Calculated properties

non-crystalline InGaZnO4, O atom (bonded to 2 In and 1 Ga; to 2 In and 2 Ga without the defect; 3.50 Å from the defect) at interstitial H (charge +1; as a hydroxyl; nearest metals Zn at 2.3 Å, Zn at 2.4 Å, Zn at 2.5 Å, In at 2.5 Å and In at 2.7 Å)
functional: LAK on r2SCAN geometries
remark: such values missed their lab check; a learned potential made the glass
nuclear quadrupole coupling constant C_Q of ¹⁷O: 3.22 MHz